First-principles data

formula, symmetry, method, minimum direct energy gap less the fundamental gap with the dielectric-dependent hybrid DD-r²SCANH [eV]
CdZnO2, I-42d, DD-r2SCANH with spin-orbit coupling, 0.00
SiSeS, I4122, DD-r2SCANH with spin-orbit coupling, 0.00